Calculated properties

formula; symmetry; method; result
monoclinic ZnAl2Se2S2; #6; DFT-r2SCAN; "energy above hull 60 meV/atom; cohesive energy 3.84 eV/atom; density 3.51 g/cm³"
monoclinic PbFeF5; #15; r²SCAN+U; "energy above hull 35 meV/atom; density 5.32 g/cm³; formation energy with spin-orbit coupling -2.536 eV/atom"